First-principles data

When Au$_{3}$Bi$_{5}$Sb (P31m) is calculated with HISS, the D(E) averaged from about 0.4 eV below to about 0.4 eV above E$_{F}$ is 0.425 states/eV per atom.
When a (001)-oriented surface of NbCrTe$_{5}$ (P2$_{1}$/m) (20.1 Å thick film) is calculated with HSE, the work function φ is 4.57 eV.
When Ba2NiN2 (I4/mmm) is calculated with GGA-PBEsol, the largest local magnetic moment (spin contribution) is 0.940 μB.
We ran r²SCAN on a neutral S-on-Se antisite in Cs2PtSSe (Imm2) (35-atom cell, from the pure elements) and found that its defect formation energy is -0.10 eV.
We ran r2SCAN+D3(BJ) on the (11-20) surface of ScPo (P63/mmc) (8.0 Å film) and found that its E$_{vac}$ − E$_{VBM}$ is 3.52 eV.
We ran HSE on a (11-20)-oriented surface of SrGaSi (P-6m2) (4.2 Å thick film) (remark: doubtful: it includes the strain energy of another functional's geometry) and found that its γ$_{surf}$ is 0.91 J/m2.
When the (100) surface of SrIr2SnSb (P4/nmm) (4.4 Å film) is calculated with GGA-PBEsol, the D(E) averaged from about 0.2 eV below to about 0.2 eV above E$_{F}$ is 0.544 states/eV per atom.
We ran r2SCAN+SOC on a (11-20)-oriented surface of RuIrPd (P3m1) (4.1 Å thick film) and found that its work function φ is 4.63 eV.
When a (110)-oriented surface of Ir$_{2}$CoPt (P4mm) (7.6 Å thick film) is calculated with vdW-DF-C09, the work function φ is 5.16 eV.
We ran r²SCAN on ordered SrZn$_{2}$Sn$_{0.25}$Ge$_{0.25}$Si$_{1.5}$ (I-42m) and found that its D(E) averaged from about 0.4 eV below to about 0.4 eV above E$_{F}$ is 0.170 states/eV per atom and its ΔH$_{mix}$ relative to Sr$_{2}$Zn$_{4}$GeSi$_{3}$ (P-4m2) and Sr$_{2}$Zn$_{4}$SnSi$_{3}$ (P-4m2) is 1.193 meV atom⁻¹.
We ran HSE on a (11-20)-oriented surface of Co$_{3}$Cu (R-3m) (4.9 Å thick film) and found that its calculated band gap is 0.00 eV.
We ran r²SCAN on NaLuPo$_{2}$ (R-3m) and found that its calculated band gap is 1.41 eV.
We ran GGA-PBEsol on the (11-20) surface of YCu2As2 (P-3m1) (6.0 Å film) and found that its γ$_{surf}$ is 1.10 J/m2.
When ordered ZrIn$_{0.5}$Al$_{0.5}$ (I4/mmm) is calculated with optPBE-vdW, the D(E) averaged from about 0.2 eV below to about 0.2 eV above E$_{F}$ is 0.705 states/eV per atom and the average v$_{F}$ is 4.341 10⁵ m/s.
When B$_{24}$AuSi$_{7}$ (Cm) (close dopant pair) is calculated with r2SCAN+D3(BJ) (remark: doubtful: the cell isn't fully relaxed), the net spin magnetization integrated over the cell is 0.964 μB, the largest local magnetic moment (spin contribution) is 0.087 μB and the defect pairing energy (negative when pairing is favourable) is -0.181 eV.
We ran MACE-MPA-0 (machine-learned potential) on Hf$_{\mathrm{La}}$ in LaY$_{3}$O$_{6}$ (R3) (sublattice concentration 1/4) and found that its substitutional energy is -0.04 eV.
When In3Ga3P4As2 (Pmm2) is calculated with r²SCAN, the calculated maximum bandgap in the neighbourhood of the Fermi energy is 0.917 eV and the calculated gap between the highest occupied and lowest unoccupied levels is 0.917 eV.
We ran LDA on Rb$_{2}$MnHgCl$_{6}$ (Fm-3m) (remark: not the ground state) and found that its magnetic moment is 0.50 μB/atom.
When Re substituting for Ga (site 2 of 2) in γ-GaSe (R3m) (12.5% Re) is calculated with r2SCAN+rVV10 (remark: doubtful: the moment doesn't fit the electron count, so bands are partly filled on this k-mesh), the net spin magnetization integrated over the cell is 1.125 μB and the largest local magnetic moment (spin contribution) is 0.671 μB.
When MgCu$_{2}$SiSe$_{4}$ (I-42m) is calculated with PET-OMat-S (machine-learned potential), the min. optical phonon freq. at Γ (imag. as negative) is 59.91 cm⁻¹.
When Fe$_{4}$PtPd$_{2}$Ni$_{3}$ (P4mm) is calculated with PET-OMat-S (machine-learned potential), the elastic stiffness constant C$_{44}$ is 98.30 GPa, the Poisson's ratio (Hill) is 0.318, the isotropic aggregate V$_{P}$ is 5.133 km/s, the aggregate shear-wave velocity V$_{S}$ is 2.652 km/s and the elastic Debye temperature θ$_{D}$ is 378.7 K.
We ran HSE on neutral Mg$_{\mathrm{Zr}}$ (next to 1 Mg, 12 Ni and 3 Zr) in MgZr$_{3}$Ni$_{8}$ (Cm) (36 atoms per supercell, pure elements as reference) (remark: doubtful: it includes the strain energy of another functional's geometry) and found that its defect formation energy is 0.63 eV.
We ran SOGGA on Na$_{2}$MnSnSe$_{4}$ (I-4) (remark: doubtful: it relaxed to a cell whose proportions differ from the given one's by over 8%) and found that its calculated maximum bandgap in the neighbourhood of the Fermi energy is 0.722 eV and its calculated gap between the highest occupied and lowest unoccupied levels is 0.722 eV.
We ran HSE on a (110)-oriented surface of Nb$_{3}$Au (P4/mmm) (9.5 Å thick film) and found that its work function φ is 4.34 eV.